{"formula": "m-ZrO2", "case": "Mo atom occupying a Zr lattice site, charge -1, spin 3/2, about C1 symmetry, nucleus: O with 3 Zr at 2.14 to 2.25 Å and 1 Mo at 2.16 Å, 2.16 Å from the atom with the most spin", "xc": "r²SCAN on HSE06 geometries", "remark": "in a test radical the isotropic part was over 25% off the all-electron value", "¹⁷O isotropic hyperfine coupling constant [MHz]": -1.07, "uniaxial hyperfine constant b of the oxygen-17 nucleus (A∥ = a + 2b) [MHz]": 0.94}
{"formula": "monoclinic HfO2", "case": "defect pair of an Al atom occupying a Hf lattice site and an Y atom occupying a Hf lattice site, charge -1, spin 1/2, about C1 symmetry, nucleus: O with 1 Al at 1.88 Å, 1 Hf at 2.14 Å and 1 Y at 2.53 Å, with the most spin", "xc": "DFT-HSE06", "remark": "this charge is never the stable one", "¹⁷O isotropic hyperfine coupling constant [MHz]": -57.3, "uniaxial hyperfine constant b of the oxygen-17 nucleus (A∥ = a + 2b) [MHz]": -85.5, "quadrupolar coupling constant χ of oxygen-17 [MHz]": -9.16, "η": 0.66, "Voronoi spin population of the atom [electrons]": 0.542, "integrated s spin density inside the atomic PAW sphere [electrons]": 0.011}
{"formula": "theta-Al2O3", "case": "defect pair of a Hf atom occupying an Al lattice site and a Si atom occupying an Al lattice site, charge +1, spin 1/2, on the Al site with 4 O at a mean 1.77 Å and the Al site with 6 O at a mean 1.93 Å, about Cs symmetry, nucleus: O with 3 Al at 1.78 to 1.84 Å, 3.14 Å from the atom with the most spin", "xc": "DFT-HSE06", "remark": "this charge is never the stable one", "¹⁷O isotropic hyperfine coupling constant [MHz]": -100, "uniaxial hyperfine constant b of the oxygen-17 nucleus (A∥ = a + 2b) [MHz]": -9.71, "quadrupolar coupling constant χ of oxygen-17 [MHz]": 3.49, "η": 0.19, "Voronoi spin population of the atom [electrons]": 0.082, "integrated s spin density inside the atomic PAW sphere [electrons]": 0.011}